1. a-SiO2 (4.1 OH/nm²), reaction O-H* + Ru(acac)2(CO)2 → O-Ru(acac)(CO)2* + Hacac (Ru(acac)2(CO)2 = bis(acetylacetonato)dicarbonylruthenium) at a full inhibitor layer of (dimethylamino)trimethylsilane (bound by SiMe3(NMe2) + H* → SiC3H9* + C2H7N; 2.8 per nm²), less one molecule per cell,, 1.45 nm² slab cell, gas phase at 10 Pa: transition-state theory on optB88-vdW//r2SCAN+rVV10 (remark: not checked against measurements; crowded by its periodic images; from a constrained structure, not a true saddle; one patch of a glass that a learned potential made; the slab has a lower form; the top may be a constrained point on the way into the layer; with estimated vibrations) Arrhenius activation energy of the reaction from the adsorbed state (250 °C) 0.90 eV, log10 of the rate constant of the reaction from the adsorbed state in s⁻¹ (250 °C) 2.4
2. pristine W(110), reaction Hf(OtBu)4 → C16H35HfO4* + H* (by C-H scission; Hf(OtBu)4 = tetrakis(tert-butoxo)hafnium) at a full inhibitor layer of butanethiol (bound by BuSH → C4H9S* + ½ H2; 6.1 per nm²), 1.48 nm² slab cell, gas phase at 10 Pa: transition-state theory on optB88-vdW//r2SCAN+rVV10 (remark: not checked against measurements; from a constrained structure, not a true saddle; with estimated vibrations) Arrhenius activation energy of the reaction from the adsorbed state (250 °C) 6.48 eV, log10 of the rate constant of the reaction from the adsorbed state in s⁻¹ (250 °C) -52.7, log10 of the reaction probability per collision (250 °C) -65.8
3. amorphous HfO2 with 6.7 OH per nm², reaction [C8H17S]* + Hf(NMe2)4 → NMe2* + [C8H17S]Hf(NMe2)3 (Hf(NMe2)4 = tetrakis(dimethylamido)hafnium) at a full inhibitor layer of 1-octanethiol (bound by OctSH + OH* → C8H17S* + H2O; 4.2 per nm²), 1.19 nm² cell, gas at 10 Pa: transition-state theory on rev-vdW-DF2//r2SCAN+rVV10 (remark: not checked against measurements; a higher saddle may lie on the way; from a constrained structure, not a true saddle; one patch of a glass that a learned potential made; with estimated vibrations) Arrhenius activation energy of the reaction from the adsorbed state (250 °C) 3.16 eV, log10 of the rate constant of the reaction from the adsorbed state in s⁻¹ (250 °C) -23.0, log10 of the reverse rate constant in s⁻¹ (250 °C) 12.9, log10 of the reaction probability per collision (250 °C) -37.6
4. pristine Cu(111), reaction Ru(EtCp)2 → C14H17Ru* + H* (by C-H scission; Ru(EtCp)2 = bis(ethylcyclopentadienyl)ruthenium) at a full inhibitor layer of imidazole (bound by imidazole → C3H3N2* + ½ H2; 6.1 per nm²), less one molecule per cell,, 1.48 nm² slab cell, gas phase at 10 Pa: transition-state theory on optB88-vdW//r2SCAN+rVV10 (remark: not checked against measurements; with estimated vibrations) Arrhenius activation energy of the reaction from the adsorbed state (250 °C) 2.11 eV, log10 of the rate constant of the reaction from the adsorbed state in s⁻¹ (250 °C) -6.4, log10 of the reverse rate constant in s⁻¹ (250 °C) 4.6, log10 of the reaction probability per collision (250 °C) -17.4
5. Mo(110), with half a layer of O in threefold hollows (2×1), reaction Ru(tmm)(CO)3 → Ru(tmm)(CO)2* + CO* (Ru(tmm)(CO)3 = tricarbonyl(trimethylenemethane)ruthenium) at a full inhibitor layer of butanethiol (bound by BuSH → C4H9S* + ½ H2; 5.0 per nm²), 1.82 nm² cell, gas at 10 Pa: transition-state theory on optB88-vdW//r2SCAN+rVV10 (remark: not checked against measurements; a higher saddle may lie on the way; with estimated vibrations) Arrhenius activation energy of the reaction from the adsorbed state (250 °C) 3.16 eV, log10 of the rate constant of the reaction from the adsorbed state in s⁻¹ (250 °C) -18.1, log10 of the reverse rate constant in s⁻¹ (250 °C) -1.2, log10 of the reaction probability per collision (250 °C) -29.7
6. pristine Ru(0001), reaction [C5H6O2]H* + Ru(acac)2(CO)2 → [C5H6O2]Ru(acac)(CO)2* + Hacac (Ru(acac)2(CO)2 = bis(acetylacetonato)dicarbonylruthenium) at a full inhibitor layer of acetylacetone (enol) (bound by Hacac → C5H7O2* + ½ H2; 2.5 per nm²), 1.57 nm² slab cell, gas phase at 10 Pa: transition-state theory on optB88-vdW//r2SCAN+rVV10 (remark: not checked against measurements; an unconfirmed saddle; with estimated vibrations) Arrhenius activation energy of the reaction from the adsorbed state (250 °C) 2.04 eV, log10 of the rate constant of the reaction from the adsorbed state in s⁻¹ (250 °C) -6.6, log10 of the reverse rate constant in s⁻¹ (250 °C) 5.9, log10 of the reaction probability per collision (250 °C) -17.1
7. bare TiN(100), reaction [C4H6O2]H* + RuO4 → [C4H6O2]ORuO2(OH)* at a full inhibitor layer of butanoic acid (bound by nPrCOOH → C4H7O2* + ½ H2; 5.6 per nm²), 1.78 nm² cell, gas at 10 Pa: transition-state theory on optB88-vdW//r2SCAN+rVV10 (remark: not checked against measurements; an unconfirmed saddle; each molecule is taken to wait as the bound ion; the adsorbed precursor is ionized, so this holds only at about one per cell; with estimated vibrations) Arrhenius activation energy of the reaction from the adsorbed state (250 °C) 1.44 eV, log10 of the rate constant of the reaction from the adsorbed state in s⁻¹ (250 °C) -3.1, log10 of the forward rate per site in s⁻¹, ignoring the reverse reaction (250 °C) -3.8
8. a-Si3N4 surface bearing 4.3 NH2 groups and 4.3 NH groups per nm², reaction N-H* + HfCl4 → N-HfCl3* + HCl at a full inhibitor layer of pinacolborane (bound by HBpin + H* → BC6H12O2* + H2; 1.7 per nm²), 1.16 nm² slab cell, gas phase at 10 Pa: transition-state theory on ωB97M-V//r2SCAN+rVV10 (remark: not checked against measurements; an unconfirmed saddle; its edge-sharing tetrahedra may be unusually reactive; one patch of a glass that a learned potential made; the slab has a lower form; with estimated vibrations) Arrhenius activation energy of the reaction from the adsorbed state (250 °C) 1.48 eV, log10 of the rate constant of the reaction from the adsorbed state in s⁻¹ (250 °C) -1.2, log10 of the reverse rate constant in s⁻¹ (250 °C) 9.3, log10 of the reaction probability per collision (250 °C) -0.7